First-principles data

Within r2SCAN+rVV10, MnFeCo4Ga2 (R-3m) (R-3m chemical order, 100% hetero-pairs) is found to have a density of states within about 0.4 eV of the Fermi level of 0.641 states/eV per atom, a spin polarisation near the Fermi level of -20.69 % and a largest spin moment on one atom of 3.127 μB.
MnCoCd2 (P4/mmm) was studied in PBEsol (remark: doubtful), where its magnetocrystalline anisotropy (positive for an easy axis) equals -0.022 meV/atom.